Computed values

| compound | case | functional | remark | adsorption energy (negative if bound) [eV] |
|---|---|---|---|---|
| CH3F adsorbed on silanol-terminated α-quartz SiO2(0001), 9.7 geminal Si–OH nm⁻² | adsorbed without dissociation, 0.70/nm² | ωB97M-V//r2SCAN+rVV10 | the same calculation in r2SCAN+rVV10 missed its lab check | -0.30 |